formula; case; method; remark; 2D density of N(film)···Ti(electrode) close contacts [per nm²]; shortest distance from a film nitrogen atom to an electrode titanium atom [Å]; average N(film)–Ti(electrode) bond length [Å]; 2D density of Al(film)···Ti(electrode) close contacts [per nm²]; shortest distance from a film aluminum atom to an electrode titanium atom [Å]; average Al(film)–Ti(electrode) bond length [Å]
TiN/Al₀.₆₇Sc₀.₃₃N/TiN stack in short circuit ((0001)-oriented wurtzite film, Ti-terminated (111) electrodes); 8 cation planes thick, ordered alloy with zigzag chains of the rarer cation, rock-salt TiN strained to fit the film, abrupt single-domain model, with Al in place of all the outermost cations at its top interface, polarized toward the top interface, at the interface that the polarization points away from; r²SCAN+rVV10; "not checked against measurements; the electrode is strained by up to 5.6%"; 25.3; 2.22; 2.30; 14.5; 2.63; 2.87